Computed values

We ran PBEsol on rescaled r2SCAN geometries (VASP) on H interstitial at the (111) ISF in Au [Fm-3m] (relative to the most stable bulk site) (remark: not checked against measurements) and found that its site energy at 3.0 Å from the fault center with 4 Au neighbors is -0.043 eV. When Ti(i) in NW [Pm-3m] is calculated with optB86b-vdW on r2SCAN geometries (remark: not checked against measurements), the Ti defect formation energy (reference: elemental bulk Ti) is -2.72 eV.